DFT results

Calculations on aqueous peracetic acid–HF oxidation of the Si–Si bond of SiHF2–SiH3 as a molecular model of silicon (3 additional explicit water molecules, 1 M preassociated etchant, stepwise oxidation) with ωB97M-V/SMD//B3LYP-D4 (remark: this method missed its lab check) yield an electronic energy of the entrance-channel complex relative to the separated-reactant asymptote of -29.7 kJ mol⁻¹, a ΔE_elec of TS1 (Si–O formation, 3 H transfers) vs. separated reactants of -12.5 kJ mol⁻¹, an electronic energy ΔE of the addition intermediate referenced to the free reactants of -23.2 kJ mol⁻¹, a relative electronic energy of TS2 (Si-O forming, Si-Si breaking, O-O breaking, H transfer) vs. separated reactants of 0.9 kJ mol⁻¹ and a ΔE_elec of the product complex vs. separated reactants of -619.7 kJ mol⁻¹.
With ωB97M-V/SMD//B3LYP-D4, we obtain for aqueous-phase scission of the silicon–nitrogen bond in Si(OH)3-N(CH3)SiH3 (a molecular model for SiCN) by the OH⁻ ion (associative pathway, 3 additional explicit waters, etchant concentration 1 mol/L) (remark: this method missed its lab check) an electronic energy of the entrance-channel complex relative to the separated-reactant asymptote of -86.7 kJ mol⁻¹, an electronic energy ΔE of the first TS (formation of the silicon-oxygen bond) with the isolated reactants as zero of -32.4 kJ mol⁻¹, a ΔE_elec of the first intermediate (adduct) vs. separated reactants of -70.8 kJ mol⁻¹, a ΔE(TS2, H transfer) relative to separated reactants of -36.3 kJ mol⁻¹, an electronic energy of the second intermediate (adduct) relative to the isolated reactants of -54.7 kJ mol⁻¹ and an electronic energy of the third transition state (Si–N bond breaking) with respect to the separated reactants of -51.5 kJ mol⁻¹.
Calculations on the aqueous oxidation of the Si-Si bond of SiH(SiH3)2-SiH3 (a cluster model of silicon) by H2O2 (2 further explicit waters, etchant at 1 mol/L, multistep oxidation) with ωB97M-V/SMD//B3LYP-D4 (remark: this method missed its lab check) yield an electronic energy of the entrance-channel complex relative to the separated-reactant asymptote of -18.7 kJ mol⁻¹, an electronic energy ΔE of the first TS (formation of the silicon-oxygen bond) with the isolated reactants as zero of 74.7 kJ mol⁻¹, a ΔE_INT with the bond unbroken vs. separated reactants of 65.2 kJ mol⁻¹, a relative electronic energy of TS2 (Si-O forming, Si-Si breaking, O-O breaking, H transfer) vs. separated reactants of 81.6 kJ mol⁻¹ and a ΔE_elec of the product complex vs. separated reactants of -504.3 kJ mol⁻¹.
With ωB97M-V/SMD//B3LYP-D4, we obtain for the aqueous-phase oxidation of SiHF-Si at its Si-Si bond (edge site, H-passivated Si10 cluster, (100) model) by H2O2 with HF (3 additional explicit water molecules, 1 M preassociated etchant, stepwise oxidation) (remark: this method missed its lab check) an electronic energy of the entrance-channel complex relative to the separated-reactant asymptote of -26.6 kJ mol⁻¹, a ΔE_elec of TS1 (Si–O formation, H transfer) vs. separated reactants of -4.2 kJ mol⁻¹, an electronic energy ΔE of the addition intermediate referenced to the free reactants of -13.1 kJ mol⁻¹, a relative electronic energy of TS2 (Si-O forming, Si-Si breaking, O-O breaking, H transfer) vs. separated reactants of 16.4 kJ mol⁻¹ and a ΔE_elec of the product complex vs. separated reactants of -534.1 kJ mol⁻¹.
Calculations on SiGe etching in water (cluster Ge(SiH3)(OH)2-SiH3, Ge-Si bond broken by 2 HF) (3 extra explicit H2O, [preassociated etchant] = 1 M, direct route, no adduct) with ωB97M-V/SMD//B3LYP-D4 (remark: this method missed its lab check) yield an electronic energy of the entrance-channel complex relative to the separated-reactant asymptote of -48.4 kJ mol⁻¹.